Simulation summary

Task: estimate the LDA result for the (010) surface of PdNiSi2 [Pmn21] (16.1 Å film).
Answer: density of states within about 0.2 eV of the Fermi energy 0.401 states/eV per atom